{"compound": "Ti2MnIr2PdAl2", "space_group": "P-4m2", "system": "+0.8% biaxial strain in the (001) plane", "method": "MACE-MPA-0 (machine-learned potential)", "cell volume per atom [A^3/atom]": 14.3}